## Sn4Ge4TeSSe6 [Pm, no. 6]
r²SCAN results
remark: doubtful: the cell and its end members may not have kept one structure
energy of mixing from Sn2Ge2SSe3 and Sn2Ge2TeSe3 in the R3m structure: 2.735 meV/atom